With rev-vdW-DF2, we obtain for Ru(cyclo[CCHCHCHCHCH])(chd) adsorbed on Ru/Si-terminated CsCl-type RuSi(110) (chd: 1,3-cyclohexadiene) a shortest Ru–Si bond length between adsorbate and surface of 2.34 Å, a nearest-neighbor distance from adsorbate Ru to surface Ru of 2.71 Å, a shortest C–Ru bond length between adsorbate and surface of 2.24 Å, a longest intra-adsorbate Ru-C bond length of 2.21 Å and a length of the longest C-C bond within the adsorbed species of 1.54 Å.